GGA-PBEsol run on tetragonal MnFePt3Ni3 (space group P-4m2), Cr_Mn, 1-in-4 replacement finished: electronic density of states near the Fermi level (within about 0.4 eV) = 0.852 states/eV per atom, electron spin polarization in an energy window around EF = -3.97 %, cell spin magnetic moment = 37.15 μB, maximum local spin moment = 3.618 μB
r2SCAN meta-GGA run on Ti3Ag4 (space group I4/mmm), neutral Ag-on-Ti antisite (next to 6 Ag and 8 Ti), 35-atom cell (remark: doubtful) finished: electronic density of states near the Fermi level (within about 0.4 eV) = 0.632 states/eV per atom, electron spin polarization in an energy window around EF = 6.23 %, cell spin magnetic moment = 5.844 μB, maximum local spin moment = 0.823 μB
DFT-LDA run on 2H-NbSe2, Mo_Nb, 1-in-8 replacement finished: electronic density of states near the Fermi level (within about 0.4 eV) = 0.687 states/eV per atom
WC run on trigonal RhPt4Cu7 (space group P-3m1), Ag_Pt (site 1 of 2), doped with 25% silver finished: electronic density of states near the Fermi level (within about 0.4 eV) = 0.532 states/eV per atom
optB88-vdW run on orthorhombic Ti2Si3 (space group Fmmm), Sb_Si (site 1 of 2), 1-in-18 replacement finished: electronic density of states near the Fermi level (within about 0.4 eV) = 0.417 states/eV per atom
BLYP run on tetragonal TiTa2 (space group I4/mmm) finished: electronic density of states near the Fermi level (within about 0.4 eV) = 1.626 states/eV per atom
MS-B86bl run on tetragonal Sc2Rh4ZnGa (space group P4/mmm), Rh_Sc[0] (site 1 of 2), 32 atoms per supercell finished: electronic density of states near the Fermi level (within about 0.4 eV) = 0.372 states/eV per atom
GGA-PBEsol run on hexagonal Ca2Pd3Sb (space group P6_3/mmc), In_Sb, 1-in-6 replacement finished: electronic density of states near the Fermi level (within about 0.4 eV) = 0.474 states/eV per atom